Computed values

Compound & Space group & System & Method & Remark & Calculated largest E$_g$ near the Fermi energy [eV] & Calculated gap between the highest occupied and lowest unoccupied levels [eV] \\
\hline
FeIn2Se4 & I-4 & Cu substituting for Fe, 1 in 5 & sX-LDA & doubtful & 1.228 & 1.228 \\